Calculated properties

formula, symmetry, method, remark, result
BaSr₂O₃, No. 164, r2SCAN, -, electron occupation of the 5p subshell per barium atom 5.9; Ba 5p-band center vs. VBM (occupied states) -10.69 eV; electron occupation of the 2p subshell per oxygen atom 5.4; O 2p-band center vs. VBM (occupied states) -0.68 eV
HfPo, No. 194, r2SCAN, -, d_NN(Hf–Po) 3.00 Å
Sc₂InSe, No. 166, r2SCAN, -, formation energy from the elements -1.13 eV per atom
CsTlUCl₆, No. 163, r2SCAN+U, -, electron occupation of the 5p subshell per cesium atom 6.0; Cs 5p-band center vs. VBM (occupied states) -7.23 eV; electron occupation of the 6s subshell per thallium atom 2.0; Tl 6s-band center vs. VBM (occupied states) -3.89 eV; electron occupation of the 6p subshell per thallium atom 0.6; electron occupation of the 6d subshell per uranium atom 2.2
Cs2TiSe4, C2/m, r2SCAN + SOC, -, valence-band spin splitting 0.00 meV; valence-band spin-splitting strength α_v 0.00 eV Å; conduction-band spin splitting Δ_c 0.00 meV; spin-splitting coefficient α for conduction electrons 0.00 eV Å
Ba₂MgPt₃Ge₄, No. 115, r2SCAN, -, 5d-projected local density of states at the Fermi level per eV per barium atom 0.46; 5d-projected local density of states at the Fermi level per eV per platinum atom 0.33; 4s-projected local density of states at the Fermi level per eV per germanium atom 0.047; 4p-projected local density of states at the Fermi level per eV per germanium atom 0.58
UPtIn, No. 189, r2SCAN, -, stiffness coefficient c11 153 GPa; stiffness coefficient c12 65.7 GPa; stiffness coefficient c13 103 GPa; stiffness coefficient c33 167 GPa; stiffness coefficient c44 58.2 GPa
NaPbBiO₃, No. 11, r2SCAN+rVV10, -, "calculated direct gap E_g,dir with spin-orbit coupling included 2.38 eV"
Ca₄LaAu₅, No. 123, r2SCAN, "metallic, and in good metals electrons carry most of the heat", K/μ 2.61; compressional wave velocity 3.12 km/s; shear-wave speed c_s 1.57 km/s; average sound speed v_avg 1.76 km/s; Debye temperature 181 K; minimal lattice thermal conductivity (k_min) 0.42 W/(m K)
ScPdAgGa, No. 216, r2SCAN, -, real part of the dielectric function at 633 nm -7.1; imaginary dielectric function ε_2(633 nm) 8.8
La₂CdO₄, No. 12, r2SCAN, -, r2SCAN E_g w/o SOC 2.75 eV
Zr2Ni2Ga, Immm, r2SCAN, -, electron occupation of the 4p subshell per gallium atom 2.7; occupied Ga 4p band centre relative to E_F -2.93 eV